Simulation summary

According to r²SCAN+rVV10, the reaction Ti-O + NH3 → Ti-NH2 + H-O of one molecule with one Ti-O bond in TiSi2O6 with an amorphous structure (with the unreacted molecule near a typical 1.79 Å bond between the Ti to be attacked (5 O neighbors) and the leaving O (2 Ti neighbors, bond angle 120°)) (remark: a learned potential made the glass; other bonds change too) has a distance from the attacked Ti to the leaving O of 1.84 Å, a distance from the attacked Ti to the molecule's N of 2.25 Å, a distance from the molecule's N to the transferred H of 1.02 Å and a distance from the leaving O to the transferred H of 2.42 Å.